With r2SCAN+rVV10, we obtain for single In atom on suspended pristine single-layer 1H-MoS<sub>2</sub>, 2% biaxial tension applied (relaxed adsorption geometry) (remark: the spin state depends on the k-mesh) a Hirshfeld moment of In of 0.00 μB and a net spin moment of 1 μB.